SnTiHf2Te5S3 (space group #6) by r2SCAN+rVV10 -> computed band gap 0.00 eV
intermetallic Mn3Ga4 (space group #166) by HSE06 hybrid DFT -> density of states within about 0.4 eV of the Fermi level 0.410 states/eV per atom, spin polarisation near the Fermi level -36.07 %, largest spin moment on one atom 3.668 μB